Calculated properties

* Y₂NpO₆ (P4₂/mnm): r2SCAN+U average net Bader charge per Y atom 2.27 e, average net Bader charge per Np atom 2.87 e, average net Bader charge per O atom -1.24 e
* Rb₄OSe (Fddd): r2SCAN+rVV10 energy offset between the first and second valence bands 0.00 eV
* YNi₂Cu (R3̄m): DFT (r2SCAN) first-neighbor distance r(Ni–Cu) 2.45 Å, first-neighbor distance r(Y–Ni) 2.83 Å, first-neighbor distance r(Y–Cu) 2.89 Å
* LiMn₂GeO₆ (P1): r2SCAN+U energy above hull (E_hull) 43 meV/atom, ρ_calc 4.98 g/cm^3
* Cs₂KRuF₆ (Fm3̄m): DFT (r2SCAN) magnitude of e²qQ/h at the K site 0.626 MHz, highest NQR transition frequency for K 0.313 MHz, electric field gradient V_zz at Ru -24.0 ×10²¹ V/m², electric field gradient asymmetry η at the ruthenium nucleus 0.00, magnitude of e²qQ/h at the Ru site 267 MHz, highest NQR transition frequency for Ru 80.0 MHz
* TaZn2In (P4/mmm): DFT (r2SCAN) avg. Bader vol. (Ta) 17.2 Å³, avg. Bader vol. (Zn) 15.1 Å³, avg. Bader vol. (In) 18.8 Å³
* AgCu₂F₈ (P2₁/c): DFT (r2SCAN) calculated bandgap energy 0.79 eV
* CsMnP (P4/nmm): r2SCAN+rVV10 magnetic moment 0.00 μ_B/atom
* NiSiAsP2 (Cm): DFT (r2SCAN) absorptive part of the interband relative permittivity at 0.5 eV 8.3, absorptive part of the interband relative permittivity at 0.75 eV 18, absorptive part of the interband relative permittivity at 1 eV 17, absorptive part of the interband relative permittivity at 1.25 eV 15, absorptive part of the interband relative permittivity at 1.5 eV 9.8, absorptive part of the interband relative permittivity at 2 eV 13
* Ti₂Se (Pnnm): DFT (r2SCAN) avg. Bader vol. (Ti) 13.3 Å³, avg. Bader vol. (Se) 22.2 Å³
* FeOF (iron oxyfluoride) (P2₁/c): hybrid DFT (HSE06) calculated direct band gap 3.73 eV
* CsBaPaS₄ (I4mm): r2SCAN+rVV10 energy above hull (E_hull) 32 meV/atom, cohesion energy 5.16 eV atom⁻¹, ρ_calc 4.67 g/cm^3, energy of formation including the spin-orbit interaction -2.001 eV atom⁻¹
* Li₃CrO₄Cl (P4/nmm): DFT (r2SCAN) energy above hull (E_hull) 15 meV/atom, cohesion energy 4.43 eV atom⁻¹, ρ_calc 2.66 g/cm^3
* SrMnCl₆ (C2/c): r2SCAN+U+rVV10 energy above hull (E_hull) 11 meV/atom, ρ_calc 3.04 g/cm^3
* HoPt2Si2 (P4/nmm): DFT (r2SCAN) Fermi-level density of states 0.44 per eV per atom
* MgHf₂O₅ (Cmcm): hybrid DFT (HSE06) calculated direct band gap 6.45 eV, calculated E_gap with SO coupling 6.44 eV, calculated direct band gap with SOC 6.44 eV